First-principles data

wurtzite BeS (P6_3mc) by LDA → mean atomic volume 14 Å³ per atom
V4WCr (P4/mmm) by r²SCAN → mean atomic volume 13 Å³ per atom
cubic VWCr2 (Fm-3m) by LDA → mean atomic volume 12 Å³ per atom
orthorhombic ZrB (Cmcm) by PBEsol → mean atomic volume 13 Å³ per atom
Sr4MnCuO6 (C2/m) by r²SCAN → mean atomic volume 15 Å³ per atom
rhombohedral ordered Ga0.8Al0.2As (R3m) by PET-MAD-S 1.6+D3(BJ) (machine-learned potential) → mean atomic volume 22 Å³ per atom
infinite-layer CaCuO2, uniaxial strain ∥ [110]: -1.5% by HSE06 → mean atomic volume 12 Å³ per atom
monoclinic TaWCu2 (Pm) by PBEsol → mean atomic volume 14 Å³ per atom